| Compound | Symmetry | Functional | Remark | E_f [eV atom⁻¹] |
|---|---|---|---|---|
| Hf1 O6 Si1 Sn1 | P1, #1 | r2SCAN meta-GGA | doubtful: it includes the strain energy of another functional's geometry | -2.74 |